Calculated properties

Q: What does HSE06 (partly with r²SCAN force constants) + T-matrix and Boltzmann transport give for Zr incorporated on the In sublattice in GaInZnO₄ in R3m, #160 (ordered model, charge +1, no free-carrier scattering, 1e20 defects/cm³) (remark: the same calculation in r2SCAN missed its lab check on dopants that give free carriers; the defect's scattering is probably a little low; the change in the bonds probably reaches beyond the atoms calculated; the real, disordered material conducts heat much less well)?
A: The defect contribution to the mean phonon scattering rate at 0.5 THz is 0.0067 ns⁻¹, the defect contribution to the mean phonon scattering rate at 1 THz is 0.13 ns⁻¹, the defect contribution to the mean phonon scattering rate at 1.5 THz is 3.3 ns⁻¹, the defect contribution to the mean phonon scattering rate at 2 THz is 3.0 ns⁻¹, the defect contribution to the mean phonon scattering rate at 3 THz is 39 ns⁻¹ and the defect contribution to the mean phonon scattering rate at 4 THz is 27 ns⁻¹.

Task: estimate the PBEsol (partly with r²SCAN force constants) + T-matrix and Boltzmann transport result for P on O's site in β-Ga2O3 in C2/m (threefold (two tetrahedral Ga neighbors) O site, charge +1, P relaxed off the site, no free-carrier scattering, 1e20 defects/cm³) (remark: the same calculation in r2SCAN missed its lab check on dopants that give free carriers; the defect's scattering is probably a little low).
Answer: defect contribution to the mean phonon scattering rate at 1.5 THz 2.9 ns⁻¹, defect contribution to the mean phonon scattering rate at 2 THz 20 ns⁻¹, defect contribution to the mean phonon scattering rate at 3 THz 110 ns⁻¹, defect contribution to the mean phonon scattering rate at 4 THz 110 ns⁻¹ and defect contribution to the mean phonon scattering rate at 6 THz 110 ns⁻¹